DFT results

Crystal  Space group  Functional  Direction-averaged linear CTE at 300 K from PBEsol [ppm/K]  Grüneisen γ (PBEsol, 300 K)  PBEsol thermal pressure coefficient at 300 K [MPa/K]
Na₅Ca₄(AsO₄)₄F  No. 82  PBEsol, quasi-harmonic to first order  19.9  1.55  3.85
Ag-Zn compound Ag₄Zn  No. 87  PBEsol, quasi-harmonic to first order  18.9  2.58  6.48